Simulation summary

- cubic Cu4InSr [F-43m], at the lattice parameters of CaCu4In: HSE06 density of states N(E) averaged over approximately EF ± 0.2 eV 0.332 states/eV per atom
- cubic CoMo3 [Pm-3n]: HSE06 density of states N(E) averaged over approximately EF ± 0.2 eV 0.578 states/eV per atom, spin polarization near EF -1.23 %, largest atomic spin magnetic moment 2.248 μ_B
- rhombohedral NbW6 [R-3m]: r2SCAN ρ 17.57 g/cm³, average nearest-neighbor distance ⟨dNN⟩ 2.737 angstrom, unit-cell parameter a 4.502 angstrom, lattice constant c 19.32 angstrom, average distance from the Nb site to its 8 nearest neighbors 2.767 angstrom
- monoclinic AsNbPTa [Pc]: HSE06 calculated energy band gap 0.0 eV
- AlTi5 [P-6m2], at 10 GPa: OFR2 density of states N(E) averaged over approximately EF ± 0.2 eV 0.841 states/eV per atom
- MoWSe3Te [P3m1]: rVV10 (remark: without LO-TO splitting) highest Γ-point phonon frequency 307 cm⁻¹
- tetragonal AgAl3As2Te2 [P-4m2], +1.6% (100) biaxial strain, out-of-plane dimension fixed: PET-OMAD-S (machine-learned potential) E_strained − E_unstrained 5.406 meV atom⁻¹, average in-plane stress (tensile positive) 1.993 GPa
- β-beryllium oxide, -2% uniaxial deformation along [110]: MN15 calculated smallest direct gap 10.80 eV, E_strained − E_unstrained 3.152 meV atom⁻¹, uniaxial stress (tension positive) -6.714 GPa [expt.: unstrained BeO (P63mc): band gap 10.6 eV]
- Ta3GaC2 [P63/mmc]: r2SCAN density of states N(E) averaged over approximately EF ± 0.4 eV 0.200 states/eV per atom
- Ca3NF3 [Pm-3m]: HSE12 calculated smallest direct gap 3.708 eV
- tetragonal YVO4 (yttrium orthovanadate) [I41/amd], shear strain of +1.5% between the [001] and [100] directions: HISS+SOC calculated energy band gap 5.4 eV [expt.: unstrained YVO4 (I41/amd): optical gap 4.0 eV (absorption edge, approximate)]
- rhombohedral Cd2S3Se2Zn3 [R3m]: r2SCAN reciprocal of the direction-averaged inverse hole effective mass 0.401 m0
- tetragonal Cr2NiPdPt4 [I4/mmm]: r2SCAN+rVV10 V/N 14 Å³ per atom
- Cd4Zn3S5Te2 [R3m], +0.5% biaxial strain in the (0001) plane: Stillinger-Weber (force field) minimum optical phonon frequency ω_min at the Γ point (imaginary modes negative) 29.83 cm⁻¹
- Cu2CdSiSeSTe2 [P1]: PBEsol V/N 24 Å³ per atom
- B2 RhY [Pm-3m]: PBEsol density of states N(E) averaged over approximately EF ± 0.2 eV 0.525 states/eV per atom, average Fermi velocity 4.881 10⁵ m/s, G_VRH 37.93 GPa, E_Hill 103.0 GPa, c11 166.7 GPa, c12 98.80 GPa